amorphous In-Ga oxide (In:Ga = 3:1), In atom (bonded to 6 O; 2.56 Å from the defect) at interstitial H (charge -1; as a hydroxyl; nearest metals In at 2.4 Å, Ga at 2.6 Å, In at 2.6 Å, In at 2.7 Å and In at 2.8 Å)
functional: DFT (r2SCAN)
remark: not checked against measurements; a learned potential made the glass; it may ionize in a larger cell; metals trap two of the electrons, and in HSE06 such forms are almost never as stable as charge +1; without the cell's charged background, about 0.2 eV higher per unit of positive charge; with the core hole its sign may differ
initial-state In 1s binding-energy shift (relative to its element's mean in the defect-free film): 0.14 eV
initial-state In 1s binding-energy shift (relative to the same atom without the defect): 0.17 eV